Simulation summary

transition-state theory on RPBE//r2SCAN+rVV10 predicts that the ligand transfer F* + SnCl4 → Cl* + SnFCl3, which hands Cl to a top Al atom (originally bonded to 3 O and 3 F) on fluorinated α-Al₂O₃(0001) with 15.3×10¹⁴ F/cm² (1.37 nm² cell) (remark: r2SCAN+rVV10 missed its lab check on barriers; a lower path may exist; a surface atom is also pulled from its site) has a log10 of the rate of crossing the barrier in s⁻¹ (from the gas at 1 Torr, per free site, 150 °C) of -27.7, a log10 of the rate of crossing the barrier in s⁻¹ (from the gas at 1 Torr, per free site, 250 °C) of -22.0 and a log10 of the rate of crossing the barrier in s⁻¹ (from the gas at 1 Torr, per free site, 350 °C) of -18.2.
HSE06 on r2SCAN geometries gives bulk GaSb (F-43m) in which Se substitutes for 6.25% of the Sb (N_Se = 1.1×10²¹ cm⁻³) (periodic array of neutral dopants, at the undoped r2SCAN+rVV10 lattice, no spin-orbit coupling) (remark: not checked against measurements) an energy of the conduction valley at L relative to the band edge (undoped host) of 0.178 eV, a change on doping in the energy of the conduction valley at L relative to the band edge of 0.271 eV, an energy of the conduction valley at 0.81 of the way from Γ to X relative to the band edge (undoped host) of 0.527 eV and a change on doping in the energy of the conduction valley at 0.81 of the way from Γ to X relative to the band edge of 0.301 eV.
r²SCAN gives interstitial H in amorphous In-Sn-O with an In/Sn atomic ratio of 5/1 (155-atom sample no. 3) (remark: a learned potential made the glass; the activation energy is too high, to judge by measurements on In-Ga-Zn oxides) a long-range migration barrier from the deepest site (charge +1) of 1.42 eV.
r²SCAN predicts that Cl diffusion along the coincidence interface of Rh(111) with Si-terminated 3C-SiC(111) (matched at 4:3 surface cells, rotated by 30°, SiC strained by 0.7% and 0.7%) (remark: this method missed its lab check; an idealized interface; may depend on the cell's width) has an activation energy in the easiest direction minus the bulk's of -0.20 eV and an activation energy in the easiest direction minus the bulk's, plus the segregation energy of -1.39 eV.
r2SCAN+rVV10//rev-vdW-DF2 predicts that (CH₃)₃CNH₂ on Ru(0001) precovered with C8H12 (1,5-cyclooctadiene) at 1.3 per nm² (1.59 nm² cell, cod: 1,5-cyclooctadiene) (remark: the same calculation in rev-vdW-DF2 missed its lab check on clean surfaces; the clean surface's cell may differ in width) has a change in adsorption energy from the clean surface (positive if weaker) of 0.25 eV.
rev-vdW-DF2 gives the band of the rock of CH3 bonded to Si (2 modes per cell) at the reacting site after the step SiH3CH3(g) → SiH3* + CH3* (at the two atoms of one dimer (bare Si and bare Ge)) on H/Si(001)-(2×1) (fully covered apart from the reacting sites) (2.4 nm² cell) (remark: the product may have lower forms) a harmonic wavenumber (intensity-weighted mean) of 763 cm-1.
ωB97X-D3(BJ) predicts that the reactant complex of the gas-phase ligand exchange PtH2(CH3)Cp + AlH3 → PtH3Cp + AlH2(CH3) (singlet) has an entropy at 298 K and 1 bar relative to the separated reactants of -144.8 J/(mol K), a Pt-Al distance (additional bond between the two reactants) of 2.78 Å, a Pt-Al Mayer bond order (additional bond between the two reactants) of 0.32, a H-Al distance (additional bond between the two reactants) of 2.07 Å, a H-Al Mayer bond order (additional bond between the two reactants) of 0.16 and a total Hirshfeld charge on the first reactant's atoms of 0.34 e.
transition-state theory with Eckart tunneling on PW6B95-D3(BJ)//ωB97X-D3(BJ) predicts that the gas-phase insertion Si(CH3)4 + SiF2 → CH3Si(CH3)2SiF2CH3 (remark: the same calculation in ωB97M-V missed its lab check on rates; may be far slower at low pressure) has a log10 of the rate constant in cm³ molecule⁻¹ s⁻¹ (100 °C, high-pressure limit) of -32.4, a log10 of the rate constant in cm³ molecule⁻¹ s⁻¹ (200 °C, high-pressure limit) of -28.7, a log10 of the rate constant in cm³ molecule⁻¹ s⁻¹ (300 °C, high-pressure limit) of -26.2 and a log10 of the rate constant in cm³ molecule⁻¹ s⁻¹ (400 °C, high-pressure limit) of -24.4.